First-principles data

According to PET-OMAD-S (machine-learned potential), ordered Ga0.5Al0.5As (Cc) has a cell volume per atom of 22.8 Å³ per atom.

At the PBE level, InSc3O6 (Cm) (+3.6% biaxial strain in the (010) plane) shows a cell volume per atom of 13.3 Å³ per atom.

According to PET-OMat-S (machine-learned potential), NaZnO4 (P2/m) (+1.5% uniaxial strain along [010]) has an elastic strain energy of 0.637 meV/atom and a σ (uniaxial, tension positive) of 1.211 GPa.

According to PBEsol+D3, LiS (dilithium disulfide) (P-62m) (remark: doubtful: it includes the strain energy of another functional's geometry) has a ΔEf of -1.03 eV per atom.

At the PBE+D3(BJ) level, InAlSe3 (Cm) shows a ΔEf of -0.62 eV per atom.

At the r2SCAN+D3(BJ) level, Na2GeO3 (Cmc21) (+1.5% biaxial strain in the (001) plane) shows a hole effective mass (harmonic mean over directions) of 3.357 mₑ.

At the r2SCAN level, In2Al3Sb2As3 (R3m) (at 2 GPa) shows a cell volume per atom of 26.7 Å³ per atom.

According to PBEsol, Fe2MnNi (P2/m) (remark: doubtful) has a ⟨dNN⟩ (Mn site, 12-fold coordination) of 2.449 Å.